Relaxed structures from a DFT study of Si on Ga's site in Ga3AlP4 (P-43m)

They can include metastable forms and reference structures, such as a clean host or a free molecule. Learned potentials proposed many of the starting structures, and made any amorphous part.

A periodic cell (Al6Ga17P24Si, charge +1), relaxed in r2SCAN:
48
Lattice="-5.4595 -5.4595 5.4595 -5.4595 5.4595 5.4595 -5.4595 0 -10.9189" pbc="T T T"
P -6.78 1.423 -6.873
Ga -8.192 -2.695 -5.464
Al -10.895 -0.007 -5.455
Al -5.429 0.018 -5.472
Ga -8.183 2.766 -5.453
P -6.811 -1.348 -4.117
P -9.542 1.371 -4.105
P -9.594 -4.037 -4.046
P -12.237 -1.413 -4.045
Ga -8.186 -0.005 -2.757
Si -10.917 -2.726 -2.728
Ga -13.645 -0.005 -2.704
Ga -2.727 -0.002 -2.729
Ga -10.917 2.734 -2.73
Ga -5.466 2.728 -2.709
P -9.596 -1.412 -1.415
P -4.089 -1.371 -1.372
P -6.838 1.345 -1.362
P -12.291 1.37 -1.355
P -9.551 4.086 -1.361
P -15.021 -1.347 -1.343
Ga -8.189 -2.758 -0.005
Al -10.939 -0.009 -0.005
Al -5.457 -0.01 -0.007
Al -0.026 0.018 0.013
Ga -8.183 2.722 0.007
P -6.832 -1.37 1.346
P -9.548 1.34 1.348
P -9.557 -4.086 1.376
P -12.292 -1.348 1.385
P -4.109 1.372 1.37
P -6.824 4.087 1.373
Ga -5.448 -2.731 2.708
Ga -8.188 -0.015 2.729
Ga -2.721 0.013 2.696
Ga -10.904 2.728 2.707
Ga -13.654 0.013 2.764
Ga -5.47 2.728 2.754
P -6.816 -4.085 4.084
P -9.543 -1.369 4.112
P -4.083 -1.348 4.076
P -6.829 1.34 4.111
P -12.266 1.371 4.09
Ga -8.187 -2.758 5.464
Al -10.916 -0.009 5.468
Ga -8.191 2.722 5.454
P -9.535 1.346 6.823
P -6.824 4.087 6.822

A periodic cell (Al6Ga17P24Si, charge -1), relaxed in r2SCAN with forces of up to 0.15 eV/Å left:
48
Lattice="-5.4595 -5.4595 5.4595 -5.4595 5.4595 5.4595 -5.4595 0 -10.9189" pbc="T T T"
P -6.848 1.367 -6.843
Ga -8.133 -2.699 -5.451
Al -5.419 0.043 -5.474
Ga -8.198 2.781 -5.462
Al -10.903 -0.02 -5.429
Al -11.018 -5.333 -5.333
P -9.455 -4.08 -4.072
P -6.794 -1.305 -4.103
P -9.516 1.35 -4.106
P -12.298 4.057 -4.066
Si -11.544 -3.449 -3.435
Ga -5.458 -2.714 -2.742
Ga -13.661 -0.024 -2.664
Ga -8.204 -0.025 -2.663
Ga -2.735 -0.007 -2.742
Ga -10.91 2.69 -2.745
P -9.62 -1.401 -1.437
P -4.087 -1.371 -1.353
P -6.808 1.38 -1.353
P -9.554 4.096 -1.378
P -6.81 -4.053 -1.338
P -12.265 1.353 -1.345
Ga -8.229 -2.635 -0.043
Al -10.837 -0.019 -0.023
Al -5.453 0.011 0.009
Ga -8.181 2.741 -0.001
P -9.523 -4.065 1.356
P -12.26 -1.336 1.36
P -6.819 -1.348 1.365
P -9.535 1.385 1.37
P -4.095 1.377 1.37
P -6.812 4.093 1.37
Ga -10.925 -2.728 2.715
Ga -5.466 -2.745 2.71
Ga -8.184 0.006 2.731
Ga -2.763 -0.036 2.743
Ga -13.594 0.001 2.774
Ga -5.449 2.732 2.756
P -6.841 -4.078 4.054
P -4.121 -1.411 4.12
P -9.586 -1.34 4.074
P -6.811 1.344 4.113
P -4.163 4.133 4.157
Ga -8.216 -2.719 5.418
Al -10.922 0.016 5.464
Ga -8.177 2.707 5.469
P -6.842 -1.394 6.834
P -9.534 1.34 6.839

A periodic cell (Al12Ga35P48Si, charge +1), relaxed in r2SCAN:
96
Lattice="5.4595 10.9189 5.4595 5.4595 5.4595 -10.9189 -5.4595 10.9189 -5.4595" pbc="T T T"
P 1.322 17.794 -14.971
Ga 2.728 16.383 -13.615
P 4.1 12.274 -12.272
P 1.363 15.007 -12.283
P 4.085 23.194 -12.278
Al -0.001 10.919 -10.916
Ga 2.737 13.648 -10.913
Al 0.031 16.384 -10.918
Ga 2.733 19.084 -10.914
P 1.372 12.277 -9.553
P -1.363 15.031 -9.571
P 4.094 15.021 -9.554
P 4.082 20.479 -9.563
P 4.138 9.517 -9.507
P 1.365 17.748 -9.544
Si 5.461 8.192 -8.186
Ga -2.738 10.923 -8.187
Ga 2.731 10.929 -8.158
Ga -0.001 13.656 -8.186
Ga 5.46 13.662 -8.187
Ga 2.736 16.38 -8.181
Ga 0.002 19.113 -8.178
Ga 5.458 19.108 -8.189
Ga 2.728 21.842 -8.187
Ga 5.458 24.559 -8.189
P 4.14 6.874 -6.864
P 6.781 9.517 -6.869
P 1.353 9.563 -6.826
P -1.382 12.292 -6.812
P 4.098 12.299 -6.82
P 1.363 15.021 -6.822
P 6.826 15.021 -6.824
P 4.094 17.752 -6.819
P 1.367 20.481 -6.824
P 6.834 20.48 -6.817
P 4.095 23.204 -6.821
Ga 2.731 2.733 -5.462
Ga -2.734 8.192 -5.459
Ga 2.731 8.229 -5.457
Al -0.007 10.929 -5.451
Al 5.435 10.92 -5.46
Ga 8.182 13.647 -5.464
Ga -2.73 13.688 -5.461
Ga 2.728 13.659 -5.453
Al 0.006 16.389 -5.456
Al 5.454 16.378 -5.464
Al 10.891 16.386 -5.454
Ga 2.727 19.114 -5.455
Ga 8.188 19.087 -5.463
P 1.373 6.834 -4.115
P -1.383 9.57 -4.092
P 4.096 9.563 -4.084
P 1.363 12.291 -4.097
P 6.822 12.275 -4.109
P -1.358 15.021 -4.09
P 4.095 15.023 -4.093
P 9.553 15.008 -4.097
P 1.364 17.753 -4.088
P 6.814 17.752 -4.097
P 4.091 20.484 -4.093
Ga 8.193 16.385 -2.76
Ga -2.728 5.464 -2.732
Ga 2.737 5.473 -2.735
Ga 0.001 8.196 -2.729
Ga 2.73 10.934 -2.724
Ga 0.01 13.654 -2.726
Ga 5.463 13.652 -2.737
Ga 2.73 16.384 -2.726
Ga -0.007 19.112 -2.723
Ga 5.448 19.113 -2.73
P 1.362 4.106 -1.378
P 4.096 6.828 -1.361
P 1.367 9.562 -1.367
P -1.353 12.287 -1.361
P 4.104 12.292 -1.361
P 1.367 15.021 -1.363
P 6.842 15.03 -1.375
P 4.096 17.749 -1.361
P 1.356 20.491 -1.348
Al 0.028 5.462 0.005
Ga 2.736 8.2 -0.002
Al 0.009 10.918 0.008
Al 5.462 10.921 0.002
Ga 2.735 13.655 -0.001
Al 0.001 16.377 0.001
Al 5.462 16.38 -0.008
P 1.364 6.841 1.363
P 4.094 9.561 1.368
P 1.367 12.294 1.361
P 6.825 12.291 1.36
P 4.097 15.024 1.363
P 1.363 17.747 1.361
Ga 2.73 5.469 2.706
Ga 2.725 10.922 2.725
Ga 5.46 13.653 2.72
P 4.096 12.29 4.087

A periodic cell (Al12Ga35P48Si, charge -1), relaxed in r2SCAN:
96
Lattice="5.4595 10.9189 5.4595 5.4595 5.4595 -10.9189 -5.4595 10.9189 -5.4595" pbc="T T T"
Ga 2.716 10.932 -13.637
Ga -0.004 13.653 -13.646
P 4.111 12.269 -12.265
P 1.377 15.023 -12.285
P 4.103 17.782 -12.246
Ga 2.673 19.211 -10.974
Al -0.012 10.936 -10.906
Ga 2.744 13.653 -10.915
Al 0.024 16.407 -10.93
Al 5.458 21.856 -10.912
Al 5.378 5.564 -10.815
P 4.095 9.532 -9.555
P 1.388 12.279 -9.552
P -1.355 15.033 -9.573
P 4.099 15.029 -9.55
P 1.379 17.777 -9.573
P 4.084 20.494 -9.561
P 6.819 17.759 -9.549
Si 4.837 7.466 -8.9
Ga -0.007 8.196 -8.191
Ga -2.756 10.927 -8.156
Ga 2.763 10.925 -8.158
Ga 0.008 13.656 -8.199
Ga 5.466 13.651 -8.189
Ga 2.726 16.402 -8.197
Ga 5.438 19.129 -8.202
Ga 2.731 21.858 -8.188
Ga 8.144 10.891 -8.104
P 6.723 9.485 -6.925
P 4.077 6.823 -6.844
P 1.366 9.564 -6.824
P -1.357 12.301 -6.825
P 4.123 12.291 -6.8
P 1.367 15.029 -6.827
P 6.829 15.022 -6.819
P 4.097 17.757 -6.821
P 1.365 20.481 -6.828
P 6.782 20.499 -6.837
P 4.09 23.224 -6.81
Ga 2.718 2.743 -5.454
Ga -2.759 8.231 -5.465
Ga 2.752 8.222 -5.453
Al 0.003 10.931 -5.454
Al 5.539 10.881 -5.501
Ga 8.195 13.633 -5.45
Ga -2.667 13.706 -5.452
Ga 2.735 13.653 -5.461
Al 5.459 16.387 -5.454
Ga 2.736 19.127 -5.452
Ga 8.16 19.123 -5.492
Al -0.019 5.475 -5.449
Al 0.011 16.399 -5.447
P 1.372 6.839 -4.109
P -1.367 9.567 -4.091
P 4.113 9.587 -4.099
P -3.994 12.309 -4.105
P 1.362 12.297 -4.093
P 6.811 12.291 -4.09
P 4.089 15.027 -4.09
P 9.528 14.995 -4.072
P -1.352 15.072 -4.067
P 1.369 17.77 -4.09
P 6.814 17.755 -4.093
P 4.085 20.499 -4.076
Ga 0 2.74 -2.734
Ga 2.739 5.472 -2.736
Ga -0.001 8.189 -2.73
Ga 5.458 8.195 -2.741
Ga -2.687 10.942 -2.69
Ga 2.73 10.923 -2.732
Ga 5.444 13.641 -2.729
Ga -0.007 13.662 -2.728
Ga 8.151 16.348 -2.716
Ga 2.73 16.399 -2.722
Ga 0.005 19.132 -2.709
P 1.379 4.104 -1.366
P 4.1 6.833 -1.363
P 1.361 9.56 -1.364
P 4.085 12.286 -1.356
P 1.365 15.028 -1.363
P -1.356 17.754 -1.366
P 4.086 17.772 -1.351
P 6.773 15.003 -1.345
P 1.308 20.527 -1.329
Al 0.031 5.451 0.03
Ga 2.731 8.191 0.007
Al 0.003 10.937 0.004
Al 5.463 10.926 0.002
Ga 2.73 13.662 0.007
P 1.383 6.826 1.38
P 4.097 9.563 1.362
P 6.824 12.294 1.367
P 4.087 15.035 1.379
P 1.368 17.763 1.366
Ga 2.732 10.927 2.723
P 4.081 12.313 4.065

A periodic cell (Al6Ga17P24Si, charge +1), relaxed in HSE06:
48
Lattice="-5.4595 -5.4595 5.4595 -5.4595 5.4595 5.4595 -5.4595 0 -10.9189" pbc="T T T"
P -6.78 1.423 -6.873
Ga -8.192 -2.695 -5.464
Al -10.895 -0.007 -5.455
Al -5.429 0.018 -5.472
Ga -8.183 2.766 -5.453
P -6.811 -1.348 -4.117
P -9.542 1.371 -4.105
P -9.594 -4.037 -4.046
P -12.237 -1.413 -4.045
Ga -8.186 -0.005 -2.757
Si -10.917 -2.726 -2.728
Ga -13.645 -0.005 -2.704
Ga -2.727 -0.002 -2.729
Ga -10.917 2.734 -2.73
Ga -5.466 2.728 -2.709
P -9.596 -1.412 -1.415
P -4.089 -1.371 -1.372
P -6.838 1.345 -1.362
P -12.291 1.37 -1.355
P -9.551 4.086 -1.361
P -15.021 -1.347 -1.343
Ga -8.189 -2.758 -0.005
Al -10.939 -0.009 -0.005
Al -5.457 -0.01 -0.007
Al -0.026 0.018 0.013
Ga -8.183 2.722 0.007
P -6.832 -1.37 1.346
P -9.548 1.34 1.348
P -9.557 -4.086 1.376
P -12.292 -1.348 1.385
P -4.109 1.372 1.37
P -6.824 4.087 1.373
Ga -5.448 -2.731 2.708
Ga -8.188 -0.015 2.729
Ga -2.721 0.013 2.696
Ga -10.904 2.728 2.707
Ga -13.654 0.013 2.764
Ga -5.47 2.728 2.754
P -6.816 -4.085 4.084
P -9.543 -1.369 4.112
P -4.083 -1.348 4.076
P -6.829 1.34 4.111
P -12.266 1.371 4.09
Ga -8.187 -2.758 5.464
Al -10.916 -0.009 5.468
Ga -8.191 2.722 5.454
P -9.535 1.346 6.823
P -6.824 4.087 6.822

A periodic cell (Al6Ga17P24Si, charge -1), relaxed in HSE06:
48
Lattice="-5.4595 -5.4595 5.4595 -5.4595 5.4595 5.4595 -5.4595 0 -10.9189" pbc="T T T"
P -6.832 1.375 -6.84
Al -5.426 0.032 -5.474
Ga -8.196 2.78 -5.468
Ga -8.137 -2.693 -5.446
Al -10.897 -0.013 -5.427
Al -11.012 -5.34 -5.335
P -9.46 -4.075 -4.066
P -12.293 -1.379 -4.074
P -6.799 -1.306 -4.087
P -9.508 1.353 -4.098
P -12.298 4.055 -4.068
Si -11.549 -3.441 -3.436
Ga -2.739 0.003 -2.75
Ga -5.451 -2.712 -2.736
Ga -13.658 -0.015 -2.653
Ga -10.909 2.693 -2.741
Ga -8.226 -0.04 -2.649
P -9.656 -1.443 -1.469
P -4.085 -1.361 -1.354
P -6.808 1.372 -1.368
P -9.548 4.093 -1.373
P -6.812 -4.052 -1.334
P -12.256 1.354 -1.33
Ga -8.239 -2.624 -0.057
Al -10.822 -0.037 -0.039
Al -5.451 0.018 0.009
Ga -8.175 2.733 -0.002
P -9.532 -4.061 1.341
P -12.26 -1.331 1.35
P -6.813 -1.357 1.357
P -9.543 1.379 1.367
P -4.086 1.375 1.375
P -6.814 4.095 1.367
Ga -10.926 -2.721 2.709
Ga -5.471 -2.748 2.721
Ga -8.18 0.005 2.722
Ga -13.594 0.002 2.775
Ga -2.752 -0.032 2.75
Ga -5.444 2.734 2.753
P -6.85 -4.084 4.067
P -4.121 -1.404 4.118
P -9.581 -1.34 4.068
P -6.81 1.344 4.11
P -4.164 4.136 4.157
Ga -8.209 -2.71 5.432
Al -10.918 0.014 5.462
Ga -8.182 2.703 5.468
P -9.539 1.339 6.846

A periodic cell (Al6Ga17P24Si, net moment 1 μB), relaxed in HSE06:
48
Lattice="-5.4595 -5.4595 5.4595 -5.4595 5.4595 5.4595 -5.4595 0 -10.9189" pbc="T T T"
Al -5.474 0.015 -10.899
P -6.777 1.42 -6.878
Ga -8.198 -2.682 -5.461
Al -5.44 0.015 -5.478
Ga -8.174 2.779 -5.461
Al -10.89 -0.01 -5.447
P -6.81 -1.344 -4.115
P -9.536 1.375 -4.109
P -4.1 1.366 -4.086
P -9.593 -4.04 -4.044
P -12.239 -1.398 -4.046
Ga -8.189 -0.007 -2.757
Si -10.916 -2.7 -2.728
Ga -13.645 -0.007 -2.703
Ga -2.725 -0.001 -2.73
Ga -10.916 2.747 -2.731
Ga -5.461 2.718 -2.708
P -9.596 -1.398 -1.41
P -4.094 -1.379 -1.374
P -6.836 1.346 -1.359
P -12.294 1.375 -1.354
P -9.548 4.091 -1.356
P -15.025 -1.343 -1.343
Ga -8.194 -2.763 -0.009
Al -10.945 -0.009 -0.011
Al -5.456 -0.006 -0.006
Ga -8.181 2.717 0.008
P -6.834 -1.375 1.344
P -9.551 1.341 1.348
P -12.283 -1.347 1.388
P -4.107 1.365 1.37
P -6.818 4.08 1.371
Ga -5.454 -2.739 2.708
Ga -8.187 -0.007 2.729
Ga -2.718 0.004 2.704
Ga -10.91 2.718 2.708
Ga -13.657 0.005 2.755
Ga -5.465 2.719 2.754
P -6.816 -4.092 4.09
P -9.539 -1.375 4.112
P -4.092 -1.346 4.074
P -6.827 1.34 4.114
P -12.27 1.365 4.092
Ga -8.182 -2.762 5.47
Al -10.915 -0.006 5.466
Ga -8.194 2.718 5.452
P -9.539 1.348 6.821
P -6.827 4.092 6.816

A periodic cell (Al6Ga17P24Si, charge +1), relaxed in DD-RSH-CAM with forces of up to 0.11 eV/Å left:
48
Lattice="-5.4595 -5.4595 5.4595 -5.4595 5.4595 5.4595 -5.4595 0 -10.9189" pbc="T T T"
P -6.775 1.417 -6.868
Ga -8.192 -2.696 -5.465
Al -10.895 -0.006 -5.454
Al -5.429 0.019 -5.472
Ga -8.183 2.765 -5.454
P -9.6 -4.042 -4.051
P -12.231 -1.408 -4.051
P -6.805 -1.343 -4.123
P -9.547 1.365 -4.11
P -4.103 1.368 -4.089
Ga -8.186 -0.006 -2.757
Si -10.917 -2.725 -2.728
Ga -13.645 -0.006 -2.704
Ga -2.727 -0.003 -2.73
Ga -10.917 2.734 -2.73
Ga -5.466 2.728 -2.709
P -9.602 -1.406 -1.409
P -4.095 -1.365 -1.366
P -6.833 1.339 -1.357
P -9.557 4.092 -1.355
P -15.028 -1.341 -1.336
P -12.285 1.365 -1.35
Ga -8.189 -2.758 -0.006
Al -10.94 -0.008 -0.004
Al -5.457 -0.009 -0.006
Al -0.027 0.019 0.014
Ga -8.183 2.721 0.006
P -6.826 -1.364 1.34
P -9.553 1.335 1.343
P -12.286 -1.342 1.379
P -4.114 1.366 1.365
P -6.819 4.093 1.367
Ga -5.448 -2.731 2.707
Ga -8.188 -0.016 2.729
Ga -2.721 0.012 2.696
Ga -10.904 2.728 2.707
Ga -13.654 0.012 2.764
Ga -5.469 2.728 2.754
P -6.81 -4.09 4.089
P -9.549 -1.364 4.118
P -4.089 -1.342 4.083
P -6.823 1.334 4.116
P -12.26 1.365 4.095
Ga -8.187 -2.758 5.463
Al -10.916 -0.008 5.468
Ga -8.191 2.722 5.453
P -9.54 1.34 6.817
P -6.818 4.092 6.816

A periodic cell (Al6Ga17P24Si, charge -1), relaxed in DD-RSH-CAM:
48
Lattice="-5.4595 -5.4595 5.4595 -5.4595 5.4595 5.4595 -5.4595 0 -10.9189" pbc="T T T"
Ga -8.207 -0.026 -8.168
P -6.819 1.381 -6.836
Al -5.425 0.034 -5.473
Ga -8.192 2.782 -5.468
Ga -8.14 -2.69 -5.446
Al -10.895 -0.012 -5.426
Al -11.008 -5.342 -5.336
P -9.469 -4.071 -4.063
P -12.28 -1.375 -4.068
P -6.798 -1.3 -4.091
P -9.507 1.349 -4.103
P -12.293 4.06 -4.071
Si -11.551 -3.438 -3.432
Ga -5.452 -2.713 -2.74
Ga -13.656 -0.016 -2.651
Ga -2.738 0.003 -2.749
Ga -10.909 2.69 -2.743
Ga -8.233 -0.047 -2.647
P -9.68 -1.457 -1.484
P -4.089 -1.36 -1.352
P -6.809 1.364 -1.364
P -9.554 4.095 -1.37
P -6.81 -4.052 -1.331
P -12.253 1.351 -1.325
Ga -8.247 -2.621 -0.064
Al -10.82 -0.041 -0.044
Al -5.45 0.017 0.009
Ga -8.175 2.733 -0.002
P -9.533 -4.064 1.339
P -6.814 -1.354 1.349
P -12.257 -1.324 1.348
P -9.545 1.373 1.361
P -4.089 1.373 1.373
P -6.81 4.098 1.365
Ga -10.929 -2.724 2.71
Ga -5.47 -2.747 2.717
Ga -8.181 0.002 2.724
Ga -13.597 0.003 2.777
Ga -5.445 2.734 2.755
P -6.843 -4.085 4.071
P -4.123 -1.398 4.117
P -9.584 -1.341 4.075
P -6.807 1.34 4.114
P -4.167 4.139 4.162
Ga -8.203 -2.709 5.437
Al -10.918 0.015 5.462
Ga -8.182 2.704 5.468
P -9.539 1.334 6.843

A periodic cell (Al6Ga17P24Si, net moment 1 μB), relaxed in DD-RSH-CAM:
48
Lattice="-5.4595 -5.4595 5.4595 -5.4595 5.4595 5.4595 -5.4595 0 -10.9189" pbc="T T T"
Al -5.477 0.014 -10.899
P -6.767 1.419 -6.876
P -9.572 4.116 -6.799
Ga -8.198 -2.685 -5.456
Al -5.437 0.014 -5.478
Ga -8.174 2.775 -5.465
Al -10.885 -0.013 -5.447
P -6.804 -1.344 -4.118
P -9.539 1.373 -4.112
P -4.1 1.365 -4.092
P -9.603 -4.043 -4.045
P -12.232 -1.399 -4.048
Ga -8.192 -0.012 -2.76
Si -10.917 -2.699 -2.73
Ga -13.644 -0.011 -2.699
Ga -2.727 0 -2.73
Ga -10.916 2.746 -2.73
Ga -5.458 2.719 -2.708
P -9.606 -1.4 -1.407
P -4.099 -1.368 -1.366
P -6.838 1.345 -1.362
P -12.292 1.373 -1.35
P -9.55 4.094 -1.354
Ga -8.19 -2.761 -0.009
Al -10.95 -0.011 -0.01
Al -5.463 -0.001 -0.008
Ga -8.181 2.718 0.01
P -6.831 -1.367 1.343
P -9.557 1.337 1.344
P -12.283 -1.35 1.382
P -4.109 1.359 1.366
P -6.815 4.09 1.366
Ga -5.457 -2.738 2.709
Ga -8.186 -0.003 2.729
Ga -2.716 0.004 2.706
Ga -10.907 2.719 2.712
Ga -5.467 2.719 2.748
Ga -13.656 0.005 2.752
P -6.815 -4.095 4.094
P -9.541 -1.367 4.116
P -4.091 -1.348 4.078
P -6.817 1.336 4.119
P -12.265 1.359 4.096
Ga -8.194 2.718 5.449
Ga -8.185 -2.761 5.468
Al -10.911 -0.002 5.468
P -9.538 1.347 6.823
P -6.824 4.093 6.815
